PBEsol ΔSCF on r²SCAN geometries predicts that N on O's site next to S on O's site in beta-Ga2O3 in C2/m (charge +1, on the O site with 3 Ga at 1.84 to 1.94 Å, atom: N with 1 S at 1.73 Å and 3 Ga at 1.96 to 2.06 Å, part of the defect) (remark: such values missed their lab check) has a ΔE_B(N 1s) relative to N_O (q = -1) of 3.14 eV. PBEsol on rescaled r²SCAN geometries predicts that a freestanding 0.67-nm-thick (100)-oriented thin film of tetragonal NbP in I41md (slab of 4 atomic layers, ordered N adlayer (2.6 atoms/nm²) on the top surface) (remark: not checked against measurements) has a [E(slab + n N) − E(slab) − (n/2) E(N2)]/n without ZPE of -1.59 eV.